{"compound": "HgBe3S2Se2", "space_group": "Pmm2", "system": "+1.6% biaxial strain in the (001) plane", "method": "HSE06", "computed lowest direct bandgap [eV]": 2.465}
{"compound": "CaPd2Sn", "space_group": "R-3m, No. 166", "system": "under uniaxial strain of +4.5% in the [1-100] direction", "method": "HSE06", "computed band-gap energy [eV]": 0.0}
{"compound": "Hf2KO6Sc", "space_group": "Imm2, No. 44", "method": "HSE06", "average electron effective mass [m_e]": 1.42}
{"compound": "F6Na2Ti", "space_group": "P-31m, No. 162", "method": "rMS-RPBEl", "computed lowest direct bandgap [eV]": 5.184}
{"compound": "RuSe2", "space_group": "C2/m, No. 12", "method": "optB88-vdW", "computed band-gap energy [eV]": 0.2, "experiment": "RuSe2 (pyrite, Pa-3): optical gap 1.0 eV (polycrystal)"}
{"compound": "MoNi6Ru3W2", "space_group": "C2/m, No. 12", "method": "PBEsol", "vL (polycrystal) [km/s]": 6.111, "S-wave velocity of the polycrystalline material [km/s]": 3.283, "θD from elastic constants [K]": 472.3}
{"compound": "AuCNS", "space_group": "Pnnm, No. 58", "method": "HSE06", "remark": "doubtful", "directionally averaged hole effective mass (harmonic mean) [m_e]": 0.641}
{"compound": "Cd2MgTe6Zn3", "space_group": "Pmm2, No. 25", "method": "PET-OMAD-S+D3(BJ) (machine-learned potential)", "heat of formation [eV atom⁻¹]": -0.4}